Calculated properties

formula & symmetry & case & method & remark & result & observed \\
\hline
VHfS3Se & P3m1 & - & LDA (VWN) & - & average DOS within approximately ±0.2 eV of the Fermi level 0.327 states/eV per atom; spin polarization around the Fermi energy 63.19 %; largest atomic spin magnetic moment 1.011 Bohr magnetons & - \\
V4CN & C2/m & on the lattice of Ta4CN & r2SCAN meta-GGA & - & average DOS within approximately ±0.2 eV of the Fermi level 0.765 states/eV per atom; Drude ħω_p (rms average over x, y and z) 3.015 eV; directionally averaged resistivity–mean free path product 14.67 10⁻¹⁶ Ω m² & - \\
ScGa₃Al₂ & #164 & - & LDA+SOC & - & average DOS within approximately ±0.2 eV of the Fermi level 0.235 states/eV per atom & - \\
Pd₄CuIn & #156 & using the Ag₄CuIn cell parameters & MS1 & doubtful: the cells may be in different spin or electronic states, so their differences needn't come from the stated change & average DOS within approximately ±0.2 eV of the Fermi level 1.096 states/eV per atom & - \\
Ta5Ru & C2/m & - & WC & - & average DOS within approximately ±0.2 eV of the Fermi level 0.694 states/eV per atom & - \\
NiPSe & P3m1 & on the lattice of NiPTe & r2SCAN+rVV10 & - & average DOS within approximately ±0.2 eV of the Fermi level 0.293 states/eV per atom; ⟨vF⟩ 6.629 10⁵ m/s & - \\
MgY₂Al & #225 & - & OFR2 & - & average DOS within approximately ±0.2 eV of the Fermi level 0.559 states/eV per atom; ⟨vF⟩ 3.710 10⁵ m/s & - \\
fcc Cu & - & -1% [110] uniaxial strain & DFT (PBEsol) & - & average DOS within approximately ±0.2 eV of the Fermi level 0.299 states/eV per atom; ⟨vF⟩ 10.86 10⁵ m/s; Drude ħω_p (rms average over x, y and z) 9.094 eV; directionally averaged resistivity–mean free path product 6.506 10⁻¹⁶ Ω m²; energy difference ΔE with respect to the unstrained lattice 0.498 meV atom⁻¹; uniaxial stress (+ tensile, − compressive) -1.547 GPa & unstrained Cu (Fm-3m): plasma energy = 8.76 eV (Drude fit to optical data) \\